Computed values

HSE06 ΔSCF on r²SCAN+rVV10 geometries predicts that a C atom (bonded to 2 H, C and Zn, and to Zr of the surface) of intact adsorbed ZnEt2 on bare monoclinic ZrO2(-111) (coverage 0.75 per nm²) (remark: not checked against measurements) has a core-level C 1s binding-energy shift (relative to C bonded to 2 H, C and Zn in gaseous ZnEt2) of -0.91 eV. PBEsol ΔSCF on r²SCAN+rVV10 geometries gives a C atom (bonded to 3 H and Ga, and to W of the surface; one of 2 alike) of intact adsorbed GaMe3 on uncovered (110) face of tungsten (surface concentration Γ = 0.88 nm⁻²) (remark: not checked against measurements; at best metastable, as a reacted form is lower) a core-level C 1s binding-energy shift (relative to C bonded to 3 H and Ga in gaseous GaMe3, after adding the adsorbate-free surface's work function) of -1.25 eV. r²SCAN ΔSCF on r²SCAN+rVV10 geometries predicts that a C atom (in C2H6N; bonded to 3 H and N; one of 2 alike) of reacted SiMe2(NMe2)2 (split into C4H12NSi (on Ga and O) and C2H6N (on Ga)) on clean β-Ga2O3(010) surface (surface concentration Γ = 0.73 nm⁻²) (remark: not checked against measurements; the surface is metastable, as it has a lower form; other products may be lower) has a core-level C 1s binding-energy shift (relative to C bonded to 3 H and N in gaseous SiMe2(NMe2)2) of 0.21 eV, an initial-state part of the C 1s shift (relative to C bonded to 3 H and N in gaseous SiMe2(NMe2)2) of 1.36 eV and a final-state (screening) part of the C 1s shift (relative to C bonded to 3 H and N in gaseous SiMe2(NMe2)2) of -1.15 eV. PBEsol ΔSCF on r²SCAN+rVV10 geometries predicts that a C atom (in C7H20NSi, which has no bond to the surface; bonded to 3 H and Si; one of 3 alike) of reacted SiMe3(NEt2) (turned into C7H20NSi (with H from the slab, with no bond to the surface)) on amorphous SiO2 surface with OH at an areal density of 4.1 nm⁻² (surface concentration Γ = 0.69 nm⁻²) (remark: not checked against measurements; one small patch, and a learned potential made the glass; the surface is metastable, as it has a lower form; other products may be lower) has a core-level C 1s binding-energy shift (relative to C bonded to 3 H and Si in gaseous SiMe3(NEt2)) of 0.40 eV.